{"compound": "NaNbO2S", "space_group": "P4/mmm", "system": "at 5 GPa", "method": "B3LYP+D3(BJ)", "theoretical bandgap [eV]": 2.1}